First-principles data

With EAM (force field), we obtain for Co2NiPt7Cu6 in P1 a K$_0$ of 178 GPa. With HISS+SOC, we obtain for a (100)-oriented surface of tetragonal Al1 Hf1 Nb1 O6 in P4$_2$nm (d$_{slab}$ = 7.0 Å) an IP of 9.24 eV. With HSE06 hybrid DFT, we obtain for the (11-20) surface of CoPdNi4 in P3m1 (3.8 Å film) (remark: doubtful: the run may have ended in a false, metastable or unconverged electronic or spin state) a work function φ of 4.21 eV. Calculations on triclinic P10 Si7 Sr1 in P1 with r2SCAN meta-GGA yield an E$_{form}$ of -0.34 eV atom⁻¹. Calculations on monoclinic Hg1 S1 Se2 Zn2 in Cm with GGA-PBEsol yield a theoretical band gap of 0.00 eV. With PET-OMat-S (machine-learned potential), we obtain for a neutral Sn vacancy (site 1 of 6) in Sn3SiGe4 in Cm (48-atom cell, from the pure elements) (remark: doubtful: a label or description may not fit the structure that was computed) a defect formation enthalpy ΔH$_f$ of 1.68 eV. Calculations on Zr4SnSe5Te5 in P3m1 with r2SCAN meta-GGA yield a D(E) averaged from about 0.4 eV below to about 0.4 eV above E$_F$ of 0.206 states/eV per atom. Calculations on a (11-20)-oriented surface of rhombohedral Ca1 O3 Zr1 in R3c (d$_{slab}$ = 5.6 Å) with GGA-PBEsol yield a surface energy σ of 1.18 J/m². Calculations on orthorhombic Ir10 Mo1 V1 in Imm2 with r2SCAN meta-GGA yield an E$_{form}$ of -0.25 eV atom⁻¹. Calculations on a neutral $\mathrm{Ge_{Cu}}$ center (site 2 of 3) in monoclinic Cu5 Ge1 in C2/m (in the copper-rich limit, using a cell of 36 atoms) with PET-OMat-S (machine-learned potential) yield a defect formation enthalpy ΔH$_f$ of 0.38 eV. With HSE06 hybrid DFT, we obtain for a (110)-oriented surface of cubic Ac1 O6 Os1 Rb2 in Fm-3m (d$_{slab}$ = 12.3 Å) a D(E) averaged from about 0.2 eV below to about 0.2 eV above E$_F$ of 0.386 states/eV per atom. With r2SCAN+SOC, we obtain for a $\mathrm{Sb_{Te}}$ center (site 1 of 6) in monoclinic ordered Sn$_{0.375}$Ge$_{0.625}$Se$_{0.25}$Te$_{0.75}$ in Cm (site fraction 1/18) (remark: doubtful: it includes the strain energy of another functional's geometry) a substitution energy E$_{sub}$ of 0.68 eV. Calculations on a (100) film of MgAg2Cu (about 10 Å thick ({110} on the underlying tetragonal axes), with Au for the outermost Ag) with HSE06 hybrid DFT yield a theoretical band gap of 0.00 eV. With r2SCAN meta-GGA, we obtain for monoclinic Mn1 Nb1 Ru2 in C2/m a total magnetic moment per atom of 1.00 Bohr magnetons per atom. With r2SCAN+SOC, we obtain for Ba3SrPt3 in R-3 a D(E) averaged from about 0.4 eV below to about 0.4 eV above E$_F$ of 0.496 states/eV per atom. Calculations on Cd substituting for Hg in AgCuHgGeSe4 in I-4 (1 in 4) with r2SCAN meta-GGA yield a unit cell dimension a of 5.918 Å, a lattice parameter c of 11.33 Å, a mean distance between the dopant and its 4 nearest neighbours of 2.692 Å and a ΔV$_{atom}$/V$_{atom}$ of -0.088 %.